{"compound": "Na3Ag2AuF6", "space_group": "C2/m, #12", "method": "AM05", "CBM effective mass [mₑ]": 1.00}